According to PET-OMAD-S (machine-learned potential), ZrNb2MoB4 (space group R-3m) has an elastic constant C44 of 170.8 GPa, a Poisson's ratio (Hill average) of 0.226, a longitudinal speed of sound in a polycrystal of 7.261 km/s, a transverse speed of sound in a polycrystal of 4.321 km/s and an elastic Debye temperature of 618.0 K.
According to r2SCAN+D3(BJ), Zr3S2Se2Te2 (space group P3m1, No. 156) (P3m1 site ordering, fraction of unlike pairs = 16%) has a lattice constant a of 3.708 Å, a lattice constant c of 20.25 Å, a density of 5.171 g/cm³ and a mean distance to the nearest neighbour of 2.739 Å.
At the r²SCAN level, TaVMo (space group Imma, No. 74) shows a volume of 15.9 Å³ per atom.
According to vdW-DF2, Sr3Mg2Ag2Bi4 (space group P-3m1, No. 164) has a formation energy of -0.64 eV per atom.
At the PET-OMat-S (machine-learned potential) level, rhombohedral perovskite potassium niobate ((10-10) in-plane biaxial strain of +2%) shows an energy relative to the unstrained cell of 3.080 meV/atom and a mean in-plane stress, positive in tension of 2.108 GPa.
At the GGA-PBEsol level, niccolite (nickel arsenide) shows a density of states within about 0.2 eV of the Fermi level of 0.566 states/eV per atom and a mean Fermi velocity of 5.467 10⁵ m/s.
According to rVV10, C18H16N2O4 (space group P-1, No. 2) ((100) in-plane biaxial strain of -2%) has an energy relative to the unstrained cell of 0.388 meV/atom and a mean in-plane stress, positive in tension of -0.370 GPa.
At the r²SCAN level, Hf2Pt3Ni3 (space group Pmmm, No. 47) shows a lattice constant a of 3.852 Å, a lattice constant b of 3.899 Å, a lattice constant c of 7.681 Å, a density of 16.09 g/cm³ and a mean distance to the nearest neighbour of 2.704 Å.